{"compound": "CaSn2O4", "space_group": "Imma", "system": "sodium substituting for calcium (Na_{Ca}), 25% Na doping", "method": "r²SCAN", "cell parameter a [Å]": 6.264, "cell parameter along the b axis [Å]": 7.417, "c-axis length [Å]": 9.066, "average distance from the impurity site to the 6 nearest atoms [Å]": 2.488, "change in average atomic volume [%]": -2.292}
{"compound": "LaCO3F", "space_group": "P-62m", "method": "HSE", "calculated E_gap [eV]": 6.85}
{"compound": "V2AgO6", "space_group": "P-1", "method": "GGA-PBEsol", "net magnetization [μB per atom]": 0.11}
{"compound": "rutile TiO2", "space_group": "P42/mnm", "method": "SevenNet-l3i5 (machine-learned potential)", "bulk modulus K [GPa]": 216, "expt.": "bulk modulus 206 GPa (rutile)"}
{"compound": "Cs2Ga2AsPO", "space_group": "Cm", "method": "r²SCAN", "bulk modulus K [GPa]": 32}
{"compound": "ZrCuGe2", "space_group": "P4/nmm", "system": "arsenic substituting for germanium (As_{Ge}) (4-fold site), site fraction 1/16", "method": "r²SCAN", "cell parameter a [Å]": 3.773, "c-axis length [Å]": 9.265, "average distance from the impurity site to the 4 nearest atoms [Å]": 2.472, "change in average atomic volume [%]": -0.029}
{"compound": "Zr4Ni4LiAg", "space_group": "P4/m", "method": "HSE03", "calculated E_gap [eV]": 0.00}
{"compound": "NaTi5Se8", "space_group": "C2/m", "system": "neutral Se vacancy (site 3 of 4), 28-atom cell", "method": "GFN1-xTB (tight binding)", "remark": "doubtful: it relaxed to a cell whose proportions differ from the given one's by over 8%", "average DOS within approximately ±0.4 eV of the Fermi level [states/eV per atom]": 2.155}
{"compound": "Li4ZnCdGe2S8", "space_group": "Amm2", "method": "rev-vdW-DF2", "remark": "doubtful: it includes the strain energy of another functional's geometry", "mixing energy relative to Li2CdGeS4 and Li2ZnGeS4 in the I-42m structure [meV/atom]": 4.880}
{"compound": "Be3ZnO4 (100)", "space_group": "I-42m", "system": "4.0 Å slab", "method": "HSE", "remark": "doubtful: the cells may differ in a second way, such as a distortion that only some of them made, so their differences needn't come from the stated change", "calculated E_gap [eV]": 2.13}
{"compound": "Au7Cu2 (10-10)", "space_group": "P-62m", "system": "20.0 Å slab", "method": "PET-OMAD-S (machine-learned potential)", "surface energy γ [J/m^2]": 1.25}
{"compound": "Ta2W3", "system": "(001)-cut slab, thickness ≈ 8 Å, indexed as {100} in the underlying cubic cell", "method": "HSE", "average DOS within approximately ±0.2 eV of the Fermi level [states/eV per atom]": 1.246}